At the DFT (LDA) level, a substitutional tin impurity at the carbon site in C1 Ge2 Si3 (space group C222_1, No. 20) (1 of 4 replaced) shows a substitution energy of 1.2 eV.

According to MACE-MPA-0 (machine-learned potential), a substitutional ruthenium impurity at the zirconium site in orthorhombic CaZrO3 (space group Pnma, No. 62) (1 of 8 replaced) has a substitution energy of 7.4 eV.

According to hybrid DFT (HSE06), a substitutional selenium impurity at the tin site in cubic BaSnO3 (space group Pm-3m, No. 221) (1 of 8 replaced) has a substitution energy of 4.2 eV.

According to rVV10, In substituting for Ag in AgNCO (space group P21/m) (1 in 8) has a substitution energy of -0.6 eV.

According to DFT (LDA), a substitutional cadmium impurity at the aluminum site in Ag1 Al1 Mg2 Te4 (space group I-42m, No. 121) (1 of 5 replaced) (remark: doubtful: it includes the strain energy of another functional's geometry) has a substitution energy of 1.2 eV.

At the PET-OMat-S (machine-learned potential) level, a substitutional iodine impurity at the tellurium site in rock salt GaTe (1 of 16 replaced) shows a substitution energy of -0.1 eV.

At the r2SCAN+SOC level, a substitutional platinum impurity at the silver site in Ag1 Al4 Cu3 La2 (space group P-4m2, No. 115) (1 of 4 replaced) (remark: doubtful: it includes the strain energy of another functional's geometry) shows a substitution energy of -2.0 eV.

At the r2SCAN+D3(BJ) level, a substitutional tungsten impurity at the molybdenum site (site 2 of 2) in Mo3 V5 (space group P4/mmm, No. 123) (1 of 12 replaced) shows a substitution energy of 0.1 eV.

According to PET-OMAD-S (machine-learned potential), a substitutional tantalum impurity at the indium site (6-fold site) in In3 Ni2 (space group P-3m1, No. 164) (1 of 18 replaced) has a substitution energy of 0.7 eV.

At the N12 level, a substitutional magnesium impurity at the tantalum site in L12 TaCo3 (1 of 8 replaced) shows a substitution energy of 2.0 eV.

According to r2SCAN+rVV10, a substitutional titanium impurity at the aluminum site (site 2 of 2) in Al2 Ca1 O4 (space group P2_1/m, No. 11) (1 of 16 replaced) has a substitution energy of 1.4 eV.

At the DFT (PBEsol) level, a substitutional lead impurity at the silver site in Ag1 Y4 (space group I4/m, No. 87) (1 of 5 replaced) shows a substitution energy of -0.4 eV.